formula & system & method & remark & result \\
\hline
SiO$_2$(101) (α-cristobalite, single SiOH: 4.9 nm⁻²) & C atom (in C6H17N3Zr; bonded to 2 H and N) of the adsorbed product of the step O-Zr(NMe2)3* + H → O-Zr(NMe2)2(NMeCH2)* + H2 (earlier: Zr(NMe2)4 binds at O-H and loses NMe2 as HNMe2), surface coverage 0.61 nm⁻² & HSE06 ΔSCF on r2SCAN+rVV10 geometries & not checked against measurements; the product may have lower forms; about the mean of a spin-split line & core-level C 1s binding-energy shift (relative to C bonded to 3 H and N in gaseous Zr(NMe2)4, a mean over 8 such atoms) -1.37 eV \\
HfO$_2$(001) (monoclinic, clean surface) & C atom (in C4H13N2Si; bonded to 3 H and N; one of 4 alike) of reacted SiH(NMe2)3 (split into C4H13N2Si (on Hf and O) and C2H6N (on Hf)), surface coverage 0.95 nm⁻² & PBEsol ΔSCF on r2SCAN+rVV10 geometries & not checked against measurements; the surface is metastable, as it has a lower form; other products may be lower & core-level C 1s binding-energy shift (relative to C bonded to 3 H and N in gaseous SiH(NMe2)3) 0.17 eV \\
hydroxylated α-Al2O3(0001), with 15.3 bridging OH per nm² & C atom (in a molecule with no bond to the surface; bonded to 2 H and 2 C; one of 2 alike) of intact adsorbed Ru(EtCp)2, coverage 0.73 per nm² & HSE06 ΔSCF on r2SCAN+rVV10 geometries & not checked against measurements & core-level C 1s binding-energy shift (relative to C bonded to 2 H and 2 C in gaseous Ru(EtCp)2) -0.74 eV \\